Computed values

Within RPA@r2SCAN, N3 P1 Sc4 (Pm-3m, no. 221) (remark: doubtful: the cell and its end members may not have kept one structure) is found to have a mixing enthalpy with respect to Fm-3m ScN and Fm-3m ScP of 384.2 meV atom⁻¹.